We ran DFT (LDA) on trigonal Cd6 S1 Se1 Te4 (space group P3, trigonal) (-2.4% axial strain in the [1-100] direction) and found that its calculated band gap is 0.21 eV.
When BiAlPAs (space group P3m1) is calculated with PBE+D3(BJ), the calculated band gap is 0.00 eV.